Computed values

When a (10-2)-oriented surface of hafnium zirconium nitride (Hf3ZrN2) (#6) is calculated with r2SCAN, the surface formation energy is 2.06 J/m².
We ran HSE06 on barium strontium titanium oxide (BaSr4Ti5O15) (#123) and found that its mean atomic volume is 12.0 Å³ per atom.
When As2Ge5Te8 (#164) is calculated with r²SCAN+D4, the area-normalized exfoliation energy is 17.9 meV/Å² and the exfoliation energy without dispersion correction is 5.8 meV/Å².
When indium aluminum selenide (InAlSe2) (#140) is calculated with r2SCAN, the total magnetic moment per atom is 0.00 μB per atom.
When magnesium mercury selenide (MgHgSe2) (#31) is calculated with HSE06, the calculated direct band gap is 1.35 eV.
We ran r2SCAN on actinium indium telluride (Ac2InTe) (#63) and found that its minimum site-exchange energy of two unlike atoms is 0.84 eV.
When copper zinc silicon selenide (#82) is calculated with the study of doping limits (r²SCAN, against HSE06's band edges), the depth of the n-type pinning level below the bottom of the conduction band is 1.09 eV and the E_pin(p-type) − E_VBM is 0.20 eV.
We ran r2SCAN on MgTi3 intermetallic (#221) and found that its bulk modulus is 83 GPa.
We ran r2SCAN on a (115)-oriented surface of radium rhodium boride (Ra5Rh14B10) (#69) and found that its surface formation energy is 0.85 J/m².
We ran r2SCAN on H2MgO10P2Sb2 (#1) and found that its total magnetic moment per atom is 0.00 μB per atom.
When magnesium tin bromide (MgSn3Br8) (#166) is calculated with r²SCAN+rVV10, the total magnetic moment per atom is 0.00 μB per atom.
When the (100) surface of NaCuTiS3 (Pnma) is calculated with band alignment in G0W0 (on r²SCAN's bands), the IP (G0W0) is 3.74 eV and the E_vac − E_CBM (G_0W_0) is 2.99 eV.
We ran r2SCAN on Ba6Ru3O12Cl2 (P-3m1) and found that its ρ is 5.21 g/cm^3, its signed distance to the hull of all other phases (positive above) is 11 meV per atom and its cohesive energy Ec is 5.27 eV atom⁻¹.
We ran r2SCAN on Ge2O6Pb (#136) and found that its shear modulus μ is 96 GPa and its Young's modulus E is 250 GPa.
We ran a hydrogen-like model (on r²SCAN+rVV10's band mass) on interstitial Cl in Hg2CdTe3 (Cc) (remark: a hydrogen-like estimate) and found that its defect donor level below the conduction band edge is 0.00 eV and its energy separation between the deepest defect level and the nearest band edge is 0.00 eV.
When a (121)-oriented surface of HfNi3 intermetallic (#59) (without spin polarization) is calculated with r²SCAN+rVV10, the surface formation energy is 2.74 J/m².
We ran r²SCAN+rVV10 on sodium germanate (#36) and found that its total magnetic moment per atom is 0.00 μB per atom.
We ran DD-r²SCANH with spin-orbit coupling on rubidium copper iodide (RbCu2I3) (#62) and found that its calculated electronic band gap is 4.35 eV.
We ran r2SCAN on tetragonal SiS2 (I-42d) and found that its total magnetic moment per atom is 0.00 μB per atom.
We ran r2SCAN on a (201)-oriented surface of calcium palladium antimonide (Ca2Pd6Sb) (#12) and found that its E_vac − EF is 4.18 eV.
When scandium vanadium silicide (Sc3V2Si3) (#193) (compare: elements) is calculated with RPBE, the V0 (RPBE) is 16.77 Å³ per atom, the RPBE enthalpy of formation ΔHf at 0 K is -0.653 eV atom⁻¹ and the maximum local magnetic moment (RPBE) is 0.00 μ_B.
We ran r2SCAN on palladium silicide (Pd13Si2) (#2) and found that its shear modulus μ is 36 GPa and its Young's modulus E is 102 GPa.
We ran HSE06 on NbO8Pr2Sb (#119) (remark: 4f levels left out) and found that its calculated direct band gap is 5.10 eV.
We ran G0W0 from r²SCAN on BaGa(BO3)F2 (P63/m) and found that its calculated Eg,dir − Eg (G0W0, no excitonic effects) is 0.40 eV.